Calculated properties

## GaN(0001), with OH on three in four of the top Ga atoms and H2O on the rest, recoil ejection of Ga(OH) from the surface, kick along the outward normal to the group Ga(OH) as a whole, which has 3 Ga-N bonds to the surface and whose Ga lies 2.34 Å below the highest atom, 1.05 nm² cell at 0 K
r²SCAN molecular dynamics results
remark: not checked against measurements; may be off, as the trajectory didn't conserve energy well; the threshold for a recoil of one of its atoms alone could be quite different
energy threshold for recoil-induced ejection (E_thr): 10.7 eV
threshold recoil energy / frozen-atom removal energy: 1.48

## a-HfO2 carrying 6.7 OH nm⁻², 5.0 nm⁻² of which were then replaced by Cl, recoil ejection of Cl from the surface, Cl sitting 2.01 Å below the top atom, 3-fold coordinated to substrate Hf, kicked straight out along the normal, lateral cell area 1.19 nm², 0 K
r²SCAN molecular dynamics results
remark: not checked against measurements; the fragment may still share charge with the slab where its flight was stopped; a learned potential made the glass
energy threshold for recoil-induced ejection (E_thr): 7.42 eV
threshold recoil energy / frozen-atom removal energy: 1.32